With GGA-PBEsol, we obtain for the (100) facet of CrFe3Ir4 in No. 139 (7.5 Å film) (remark: doubtful) a net moment of 0.7 μB per atom.
With GW (G0W0 from r²SCAN), we obtain for Se_{Br} in Ag2HgBr4 in No. 121 (1 in 20) a computed gap between filled and empty levels of 1.378 eV.
With LDA, we obtain for Cd3Pb2Sn3S8 in Pmm2 (remark: doubtful: it includes the strain energy of another functional's geometry) an energy of formation of -0.5 eV per atom.
With MN15-L, we obtain for Te_{I} in NbSe2IBr in No. 2 (1 in 6) a net spin moment of the cell of 1 μB and a largest spin moment on one atom of 0.472 μB.
Calculations on Vac_{O}× (site 4 of 5) in YAgW2O8 in No. 12 (24-atom cell) with HSE yield a computed widest gap near the Fermi level of 1.907 eV, a computed gap between filled and empty levels of 1.726 eV, a net spin moment of the cell of 2 μB and a largest spin moment on one atom of 1.221 μB.
With r²SCAN, we obtain for the (100) facet of SrRuIrSi2 in No. 119 (12.5 Å film) a work function of 4.0 eV.
With PET-OMat-S (machine-learned potential), we obtain for Co3Rh5Zn4B4 in No. 1 a shear modulus (Hill average) of 77.57 GPa, a Young's modulus (Hill average) of 204.1 GPa, a highest zone-centre vibration of the computed cell of 643.5 cm⁻¹, an energy of mixing from Rh2ZnB and Co2ZnB in the Cmcm structure of 26.76 meV/atom, a Poisson's ratio (Hill average) of 0.316 and a longitudinal speed of sound in a polycrystal of 5.661 km/s.
With BEEF-vdW, we obtain for Sn_{Ge} in HfPdGe in No. 186 (1 in 12) a density of states within about 0.4 eV of the Fermi level of 0.287 states/eV per atom.